Formula & Symmetry & Theory & Result \\
\hline
SrVHO₂ & P4/mmm, tetragonal & HSE06 & calculated least direct gap 2.49 eV \\
Na₂NiRh₂Se₆ & C2/m, monoclinic & r2SCAN & calculated least direct gap 0.68 eV \\
Rb2Ce2PaSe6 & C2/m & r2SCAN+rVV10 & calculated least direct gap 0.92 eV; calculated band gap with spin-orbit coupling 0.50 eV \\
GeSiS4 & I-4 & HSE06 & calculated least direct gap 3.80 eV; calculated band gap with spin-orbit coupling 3.58 eV \\
Ba₂YCu₅S₆ & C2/m, monoclinic & HSE06 & calculated least direct gap 2.07 eV; calculated band gap with spin-orbit coupling 1.82 eV \\
Sr₃P₂O₂S₆ & P-3m1, trigonal & HSE06 & calculated least direct gap 2.83 eV; calculated band gap with spin-orbit coupling 2.83 eV \\
Mn(SCN)2·4H2O & P21/c & HSE06 & calculated least direct gap 5.09 eV \\
C₂₀H₄₄N₄NiO₄P₂S₄ & P-1, triclinic & HSE06 & calculated least direct gap 3.85 eV; calculated band gap with spin-orbit coupling 3.83 eV \\
TiTcGa & I4mm, tetragonal & r2SCAN & calculated least direct gap 0.75 eV \\
Tl2Fe(SeO3)2 & C2/m & r2SCAN+U+rVV10 & calculated least direct gap 1.46 eV; calculated band gap with spin-orbit coupling 1.25 eV \\
SrCaMnSe₃ & Cmcm, orthorhombic & HSE06 & calculated least direct gap 2.83 eV \\
NaPHSe₃ & C2/m, monoclinic & HSE06 & calculated least direct gap 2.20 eV; calculated band gap with spin-orbit coupling 2.14 eV \\
C₁₅H₁₂BrNO₂S & P-1, triclinic & HSE06 & calculated least direct gap 2.97 eV; calculated band gap with spin-orbit coupling 2.96 eV \\
Zn₂InCr₃S₈ & R-3m, rhombohedral & r2SCAN & calculated least direct gap 1.75 eV \\
BiIn₂GaSe₆ & C2/c, monoclinic & HSE06 & calculated least direct gap 1.98 eV; calculated band gap with spin-orbit coupling 1.55 eV; calculated least direct gap with spin-orbit coupling 1.71 eV \\
Sr₃CaPtO₆ & R-3c, rhombohedral & HSE06 & calculated least direct gap 4.16 eV; calculated band gap with spin-orbit coupling 4.14 eV; calculated least direct gap with spin-orbit coupling 4.14 eV \\